SiH2Cl2 adsorbed on fluorinated monoclinic ZrO2(001), with 7.5 bridging F per nm², coverage 0.93 per nm², reacted: split into SiH2Cl (on O and Zr) and Cl (on Zr), 1 Si-Cl bond opened by RPBE-D3//r2SCAN+rVV10 (remark: not checked against measurements; other products may be lower) -> reactive adsorption energy relative to the gas-phase molecule (negative = exothermic) -1.18 eV
SiHCl₃ on the pristine bixbyite In₂O₃ (111) surface, coverage 0.56 per nm², reacted: split into SiHCl2 (on O) and Cl (on In), 1 Si-Cl bond opened by r2SCAN+rVV10 (remark: not checked against measurements; other products may be lower) -> reactive adsorption energy relative to the gas-phase molecule (negative = exothermic) -3.22 eV
GaMe3 adsorbed on AlN(0001), with three F for every four top Al atoms, coverage 1.00 per nm², reacted: split into GaC2H6 (on Al and F) and CH3 (on Al), 1 Ga-C bond opened by HSE06-D3//r2SCAN+rVV10 (remark: not checked against measurements; the slab has an unscreened polarization field; other products may be lower) -> reactive adsorption energy relative to the gas-phase molecule (negative = exothermic) -3.10 eV
WCl₅ on hydroxylated w-ZnO(0001) with 5.6 bridge-bonded OH per nm², coverage 0.92 per nm², reacted: WOCl5 (with O from the surface, on Zn) by HSE06-D3//r2SCAN+rVV10 (remark: not checked against measurements; the slab has an unscreened polarization field; other products may be lower) -> reactive adsorption energy relative to the gas-phase molecule (negative = exothermic) -5.11 eV
ZnEt2 adsorbed on fluorinated rutile SnO2(110), with 4.7 terminal F and 4.7 bridging F per nm², coverage 0.78 per nm², reacted: its Zn on 2 F and 1 O, rearranged, and in the adsorbate 2 Zn-C bonds opened and 1 Zn-H and 1 C-C bonds formed by rev-vdW-DF2//r2SCAN+rVV10 (remark: not checked against measurements; electrons probably enter the slab's conduction band, so it's sensitive to the cell and method; depends on the slab's thickness; other products may be lower) -> reactive adsorption energy relative to the gas-phase molecule (negative = exothermic) -2.94 eV
atomic N adsorbed on hydroxylated α-Al2O3(0001), with 5.1 terminal OH and 5.1 bridging OH per nm², coverage 0.73 per nm², reacted: NH (with H from the surface, on Al and O) by rev-vdW-DF2//r2SCAN+rVV10 (remark: not checked against measurements; other products may be lower) -> reactive adsorption energy relative to the gas-phase molecule (negative = exothermic) -2.01 eV
trimethylchlorosilane (TMCS) adsorbed on clean Re(0001), coverage 0.95 per nm², reacted: split into SiC3H9 (on Re) and Cl (on Re), 1 Si-Cl bond opened by vdW-DF2 (remark: the same calculation in r2SCAN+rVV10 missed its lab check; other products may be lower) -> reactive adsorption energy relative to the gas-phase molecule (negative = exothermic) -0.67 eV
hexafluoroacetylacetone (enol) adsorbed on Si(100)-(2×1), with one NH2 and one H on each dimer, and every NH2 on the same side of the row, coverage 0.85 per nm², reacted: 1 of its O on 1 Si, 1 of its C on 1 Si, inserted into a surface bond, and in the surface 1 Si-Si bond opened by r2SCAN+rVV10 (remark: not checked against measurements; other products may be lower) -> reactive adsorption energy relative to the gas-phase molecule (negative = exothermic) -1.66 eV